Computed values

[HSE06] Zr₃TaC₂N₂ (R3̄m, No. 166), -1.5% isotropic strain within the (0001) plane: DOS near E_F (about ±0.2 eV) = 0.248 states/eV per atom, strain energy per atom = 9.139 meV atom⁻¹, average of the two in-plane principal stresses (tension taken as positive) = -8.388 GPa
[AK13] ordered Rb₀.₅Li₀.₅I (Immm, No. 71) (remark: doubtful): harmonic mean of the directional hole effective masses = 1.361 m_e
[LDA] AlSiTe3 (C2/m), on the lattice of InSiTe3: calculated minimum direct energy gap = 1.092 eV
[PBEsol] NiAu₂In₄ (R3̄m, No. 166): DOS near E_F (about ±0.2 eV) = 0.412 states/eV per atom, shear modulus (VRH average) = 22.22 GPa, aggregate Young's modulus Y (VRH) = 61.35 GPa, elastic stiffness coefficient c11 = 103.5 GPa, elastic stiffness coefficient c12 = 75.26 GPa, elastic stiffness coefficient c13 = 70.70 GPa